DFT results

With r²SCAN+D4, we obtain for orthorhombic CsCuClBr (space group Cmcm) a formation energy of -1.39 eV per atom.
With vdW-DF3-opt2, we obtain for HfTiAu (space group P4/nmm) a computed band gap of 0.00 eV.
With Stillinger-Weber (force field), we obtain for monoclinic Hg$_{2}$Zn$_{2}$STe$_{2}$Se (space group Pm) a shear modulus (Hill average) of 22.63 GPa, a Young's modulus (Hill average) of 60.52 GPa, a Poisson's ratio (Hill average) of 0.337, a longitudinal speed of sound in a polycrystal of 3.667 km/s, a transverse speed of sound in a polycrystal of 1.818 km/s and an elastic Debye temperature of 201.9 K.
With r²SCAN+rVV10, we obtain for Cu2SiCl6 (space group R3) a computed band gap of 1.96 eV.